First-principles data

1. W3Ta8Mo (Immm): AM05 density of states within about 0.4 eV of the Fermi level 0.961 states/eV per atom
2. TaWSe3S (Pm): HSE06+D3(BJ) density of states within about 0.4 eV of the Fermi level 0.347 states/eV per atom
3. IrAgCu3 (Cm): r²SCAN density of states within about 0.4 eV of the Fermi level 0.519 states/eV per atom, highest zone-centre vibration of the computed cell 257.8 cm⁻¹
4. Y<sub>6</sub>BiO<sub>12</sub> (R-3), under uniaxial strain of -0.8% in the [0001] direction: HISS density of states within about 0.4 eV of the Fermi level 0.438 states/eV per atom, energy relative to the unstrained cell 0.634 meV/atom, uniaxial stress, positive in tension -1.884 GPa
5. Zr<sub>2</sub>MnRh (P4/mmm): vdW-DF-cx density of states within about 0.4 eV of the Fermi level 0.516 states/eV per atom
6. Ge<sub>2</sub>SnTe<sub>3</sub>S (Cm): GGA-PBEsol density of states within about 0.4 eV of the Fermi level 0.369 states/eV per atom, shear modulus (Hill average) 13.42 GPa, Young's modulus (Hill average) 35.71 GPa, highest zone-centre vibration of the computed cell 239.2 cm⁻¹, energy of mixing from Ge2SnTe4 and Ge2SnS4 in the C2/m structure 9.790 meV/atom, Poisson's ratio (Hill average) 0.330
7. CrFeCoGaC (Pmmm): LDA density of states within about 0.4 eV of the Fermi level 1.054 states/eV per atom, spin polarisation near the Fermi level -7.43 %, largest spin moment on one atom 1.139 μB
8. MnPtNi2 (C2/m): WC density of states within about 0.4 eV of the Fermi level 1.076 states/eV per atom, spin polarisation near the Fermi level 14.79 %, largest spin moment on one atom 3.352 μB